compound; symmetry; case; method; remark; result
MgAu₁₄Cu; P4/mmm; -; r2SCAN+SOC; -; N(E) within ~0.4 eV of EF 0.291 states/eV per atom
TiWCo₄; P6̄m2; -; r2SCAN; -; "N(E) within ~0.4 eV of EF 1.187 states/eV per atom; spin polarization near the Fermi level -22.44 %; largest atomic spin magnetic moment 1.581 μ_B"
Nb₅W₂Mo₅; C2/m; V(Mo)× (next to 2 Mo and 6 Nb), 36 atoms per supercell; BEEF-vdW; -; N(E) within ~0.4 eV of EF 0.711 states/eV per atom
Ba3Nb4O12; Im-3m; Sr substituting for Ba, 1 in 6; LDA; doubtful; N(E) within ~0.4 eV of EF 0.172 states/eV per atom
Ba₃Pt₇Sn₂; C2/m; V(Pt)× (6-fold site), 36 atoms per supercell; HSE06; -; N(E) within ~0.4 eV of EF 0.338 states/eV per atom
Ta2Fe7NiRh2; P21; middle pair; r2SCAN; -; "N(E) within ~0.4 eV of EF 0.792 states/eV per atom; spin polarization near the Fermi level -43.93 %; total spin magnetic moment of the cell 35.54 μ_B; largest atomic spin magnetic moment 2.690 μ_B"
α-NbPt₃; -; Pd(Pt) (site 2 of 2), 1 out of 24; PBEsol; -; N(E) within ~0.4 eV of EF 0.596 states/eV per atom
Sr₂Au₄InGa₃; P4̄m2; -; mBEEF; -; N(E) within ~0.4 eV of EF 0.418 states/eV per atom
Ti₃B₂; P4/mbm; -; GAM; -; N(E) within ~0.4 eV of EF 0.880 states/eV per atom
WAlO4; Cmmm; Br substituting for W, 1 in 4; HSE06; doubtful: the average over energy may be far from the value at the Fermi level itself, and can even change the other way; N(E) within ~0.4 eV of EF 0.171 states/eV per atom
Cr₂FePt₉; P4/mmm; Pt(Fe)×, 48 atoms per supercell; PBEsol; -; "N(E) within ~0.4 eV of EF 1.139 states/eV per atom; spin polarization near the Fermi level 31.65 %; total spin magnetic moment of the cell 33.88 μ_B; largest atomic spin magnetic moment 3.322 μ_B"
YAu₃Ga₂; P1̄; -; PBEsol; -; N(E) within ~0.4 eV of EF 0.354 states/eV per atom